According to DFT (r2SCAN), the (10-14) surface of PbMg(BO3)2 [No. 148] has a r2SCAN E_ads(N2, molecular) of -0.26 eV. According to DFT (r2SCAN), the (111) surface of Nb6PdGa intermetallic [No. 200] has a r2SCAN E_ads(N2, molecular) of -2.31 eV. According to DFT (r2SCAN), the (0001) surface of Sm2Mg2Zn15 intermetallic [No. 166] has a r2SCAN E_ads(N2, molecular) of -0.46 eV. According to DFT (r2SCAN), the (010) surface of Ca5Ir [Pnma] has a r2SCAN E_ads(N2, molecular) of -2.27 eV. According to DFT (r2SCAN), the (100) surface of Zr3InN [Pm-3m] has a r2SCAN E_ads(N2, molecular) of -3.68 eV. At the DFT (r2SCAN) level, the (0001) surface of CaRu6P4 (calcium ruthenium phosphide) [No. 187] shows a r2SCAN E_ads(N2, molecular) of -1.56 eV. According to DFT (r2SCAN), the (112) surface of PmZn2Al2 [I4/mmm] has a r2SCAN E_ads(N2, molecular) of -0.38 eV. At the DFT (r2SCAN) level, the (100) surface of Y5Si4 (yttrium silicide) [No. 14] shows a r2SCAN E_ads(N2, molecular) of -1.19 eV. According to DFT (r2SCAN), the (100) surface of inverse perovskite Pr3InN has a r2SCAN E_ads(N2, molecular) of -2.01 eV. At the DFT (r2SCAN) level, the (11-20) surface of WC-type zirconium monotelluride shows a r2SCAN E_ads(N2, molecular) of -1.25 eV. At the DFT (r2SCAN) level, the (100) surface of Hf4BN3 [No. 221] shows a r2SCAN E_ads(N2, molecular) of -0.38 eV. According to DFT (r2SCAN), the (0001) surface of Li2Sm2Zn15 intermetallic [No. 166] has a r2SCAN E_ads(N2, molecular) of -0.43 eV.